Simulation summary

GGA-PBEsol run on Sc2C (space group P-3m1, #164) finished: ρ = 3.21 g/cm³, energy relative to competing phases = 35 meV per atom, density of states at the Fermi level = 0.98 per eV per atom
r²SCAN's bands fitted to HSE06's (with spin-orbit coupling) run on sulvanite-type Cu3NbSe4, temperature: 600, bands: hse06, carriers: holes, doping: 19 finished: SOC-included HSE06 gap of the input bands = 2.13 eV
strained cells' stresses (r²SCAN+rVV10) run on In2Se3 (space group Cc), temperature: 600, bands: hse06, carriers: holes, doping: 19 finished: longitudinal modulus M passed to AMSET = 48 GPa
a calculation of effective masses (r²SCAN on HSE06's structure, without spin-orbit coupling) run on Zn4TeS3 (space group R3m, #160) finished: conduction-band density of states effective mass = 0.18 m_0, DOS effective mass m_d* for holes = 1.83 m_0, average hole effective mass = 0.61 m_0, smallest splitting between the lowest and next conduction bands near the conduction band minimum = 0.89 eV, electron effective mass in the lightest direction = 0.18 m_0, largest principal value of the conduction-band effective mass tensor = 0.19 m_0